Computed values

| Formula | Symmetry | Case | Functional | Remark | Result |
|---|---|---|---|---|---|
| tetragonal RuRhPt₂Al₄ | P4mm, no. 99 | - | mBEEF | - | density of states within about 0.2 eV of the Fermi energy 0.256 states/eV per atom |
| rhombohedral KTaO₃(112̄0) surface | R3̄, no. 148 | slab thickness = 8.1 Å | HISS | - | electron affinity 1.54 eV |
| tetragonal La₄YGa₅(101) surface | P4/mmm, no. 123 | slab thickness = 7.2 Å | HSE12s | - | E_vac − EF 3.33 eV |
| SrZn2AlSi | I4mm | - | HSE12s | - | density of states within about 0.4 eV of the Fermi energy 0.200 states/eV per atom |
| RuPtNi2 | P4/mmm | - | HSE06 | - | calculated energy gap 0.00 eV |
| monoclinic BaH₂O₇Cl₂ | C2/c, no. 15 | Te_Cl defect, 1/4 substitution | GW (G₀W₀@r²SCAN) | - | calculated largest energy gap near the Fermi level 4.509 eV; calculated ε(lowest unoccupied) − ε(highest occupied) 2.806 eV |
| trigonal TiTa₂WN₄(112̄0) surface | P3m1, no. 156 | slab thickness = 4.3 Å | r2SCAN | - | ⟨dNN⟩ 2.061 Å; vertical distance between the film's topmost and bottommost nuclei 2.817 Å; minimum nearest-neighbour distance 1.981 Å |
| monoclinic ordered CdS₀.₂Te₀.₈ | Cm, no. 8 | V_Cd⁰ defect (site 3 of 5), 30-atom host supercell | r2SCAN | doubtful | total spin magnetic moment of the cell 0.499 μ_B; largest single-site spin moment (m_max) 0.086 μ_B |
| WB4 | P63/mmc | neutral H interstitial, 40-atom cell | TPSS | - | density of states within about 0.4 eV of the Fermi energy 0.098 states/eV per atom |
| trigonal WMo₂S₃Se₃ | P3m1, no. 156 | - | HSE06+D3(BJ) | - | calculated largest energy gap near the Fermi level 1.242 eV; calculated ε(lowest unoccupied) − ε(highest occupied) 1.242 eV |
| La2FeZnO6 | R-3 | neutral O vacancy, 40-atom cell | PBEsol | - | density of states within about 0.4 eV of the Fermi energy 0.350 states/eV per atom; spin polarization near the Fermi level -81.28 %; total spin magnetic moment of the cell 11.99 μ_B; largest single-site spin moment (m_max) 3.705 μ_B |
| A15 Nb₃Te | - | As_Nb defect, 4.17% As doping | HISS | - | density of states within about 0.4 eV of the Fermi energy 0.387 states/eV per atom |